First-principles data

Task: estimate the DFT-PBE result for a (010)-oriented surface of TaNbCN (space group Cm, no. 8) (7.5 Å slab).
Answer: D(E) averaged from about 0.2 eV below to about 0.2 eV above EF 0.690 states/eV per atom